{"formula": "a-In-Zn-O (cation ratio In:Zn = 1:2)", "case": "O atom (of those within 4 Å) whose 1s level changes most at interstitial H (charge -1)", "xc": "LAK on r²SCAN geometries", "remark": "such values missed their lab check; a learned potential made the glass; some sites may ionize in a larger cell; some sites aren't minima in HSE06; some sites include a lasting rearrangement of the glass; most sites probably have a lower form", "8-site mean of the magnitude of C_Q = eQV_zz/h for O-17 bound to 1 In and 3 Zn [MHz]": 2.37}
{"formula": "amorphous In-Ga-Zn oxide (In:Ga:Zn = 2:1:1)", "case": "O atom (of those within 4 Å) whose 1s level changes most at an O vacancy (charge +2)", "xc": "HSE06 on r²SCAN geometries", "remark": "such values missed their lab check; a learned potential made the glass; some sites aren't minima in HSE06; some sites include a lasting rearrangement of the glass", "3-site mean of the magnitude of C_Q = eQV_zz/h for O-17 bound to 3 In and 1 Ga [MHz]": 3.72, "site-averaged ¹⁷O quadrupolar coupling magnitude abs(C_Q) over 6 sites bonded to 1 In, 1 Ga and 1 Zn [MHz]": 4.57}
{"formula": "a-In-Ga-O (cation ratio In:Ga = 1:1)", "case": "hydroxyl's O at interstitial H (charge -1; with two electrons trapped on metals)", "xc": "r2SCAN meta-GGA", "remark": "such values missed their lab check; a learned potential made the glass; some sites may ionize in a larger cell; some sites aren't minima in HSE06; most sites include a lasting rearrangement of the glass; most sites are probably less stable than at charge +1", "mean magnitude of the nuclear quadrupole coupling constant C_Q of ¹⁷O over the 7 sites bonded to 3 In [MHz]": 4.96, "7-site mean of the magnitude of C_Q = eQV_zz/h for O-17 bound to 1 In and 1 Ga [MHz]": 6.22}